Simulation summary

Formula & System & Functional & Remark & Result \\
\hline
gas-phase dissociative electron attachment e⁻ + ZnMe2(PMe3) → ZnMe(PMe3)⁻ (as loosely held pieces) + CH3 & - & ωB97M-V//ωB97X-D3(BJ) & not checked against measurements & thermochemical reaction threshold ΔE(0 K) 2.40 eV \\
O-covered Ir(111) (0.25 ML, fcc sites, 2×2) & Si atom (in HISi; bonded to H and I, and to O and Ir of the surface) of reacted SiH2I2 (split into HISi (on Ir and O), OH (with O from the slab, with no bond to the surface) and I (on Ir)), surface coverage 0.98 nm⁻² & r²SCAN+rVV10 & other products may be lower & internuclear distance of the silicon-hydrogen bond 1.48 Å; internuclear distance of the silicon-iodine bond 2.65 Å; adsorbate–surface Si–O bond length 1.64 Å; adsorbate–surface Si–Ir bond length 2.30 Å; z coordinate relative to the highest non-hydrogen atom of the slab without adsorbate 1.1 Å \\
a free-standing (010) film of 6 cation layers cut from polar orthorhombic (Pca21) Hf0.5Zr0.5O2 & polar axis c, Hf and Zr in alternate planes, 2×1 cell, bare & r²SCAN+rVV10 & not checked against measurements & average bond length of 2-fold coordinated surface O 1.97 Å; mean Bader charge q$_B$ of μ_2-O at the surface -1.22 e; average bond length of 3-fold coordinated surface O 2.12 Å; mean Bader charge q$_B$ of μ_3-O at the surface -1.35 e; average bond length of 4-fold coordinated surface O 2.22 Å; mean Bader charge q$_B$ of μ_4-O at the surface -1.37 e \\
gas-phase dissociation BMe2(NH2) → BMe(NH2) + CH3 & - & B2GP-PLYP-D3(BJ)//ωB97X-D3(BJ) & not checked against measurements & bond cleavage energy at 0 K 4.34 eV \\